Q: What does PBE give for TbZrF7 (P21/m) (remark: 4f moments left out)?
A: The net magnetization is 0.00 μ_B/atom.

Task: estimate the r²SCAN+rVV10 result for Fe$_2$Mn$_5$Cd$_2$S$_{10}$ (C2).
Answer: formation energy per atom -0.86 eV/atom